- a P vacancy with added F near the interface of Al2O3 on In-terminated InP(001), 2.0 Å into the InP from interface 1, the upper cation-terminated (001) face of InP against Al2O3: HSE06 (remark: one site in one model; includes a wider rearrangement of the stack; its depth differs with its charge; not checked against measurements) binding energy of F (positive for bound) referenced to the F interstitial 9.1 Å deep in InP, EF at midgap of InP 1.78 eV, fluorine binding energy (> 0 if bound) relative to the interstitial 9.1 Å within InP, EF at the CBM of InP 1.60 eV